Simulation summary

Crystal	System	Functional	Remark	Hydrogen binding energy with respect to interstitial H 5.8 Å into amorphous InGaZn4O7 (positive = bound), Fermi level in the middle of the amorphous InGaZn4O7 band gap [eV]
C on O's site with added H near the interface of amorphous HfO2 on amorphous InGaZn4O7	3.7 Å into the amorphous InGaZn4O7 from interface 1	r2SCAN meta-GGA	one site in one model; includes a wider rearrangement of the stack; an unsure charge correction; the passivant doesn't stay bonded at the defect; binding against interstitial H probably comes from the glass's unlike sites, not an attraction; not checked against measurements	0.24